{"formula": "the aqueous conversion of [Mn(HNO3)(OH)(H2O)4]²⁺ (octahedral, quintet, ligand bound by 1 O, protonated at O) to [Mn(NO3)(H2O)4]²⁺ (octahedral, quintet, ligand bound by 2 O)", "case": "balanced by liquid water; ligand, in any protonation state: nitrate", "xc": "r²SCAN-D4/SMD//B3LYP-D4 with no outer waters", "remark": "not checked against measurements", "standard Gibbs free energy change at 25 °C [kJ mol⁻¹]": 10.5}